MgO, complex formed by B incorporated on the Mg sublattice and an O-site vacancy, charge 0, spin 1/2, about Cs symmetry, nucleus: Mg with 5 O at 2.04 to 2.11 Å, 3.9 Å from the atom with the most spin | DD-PBE0 on HSE06 geometries | quadrupole coupling eQVzz/h of ²⁵Mg 2.34 MHz | net spin on the atom (in its Voronoi cell) 0.113 electrons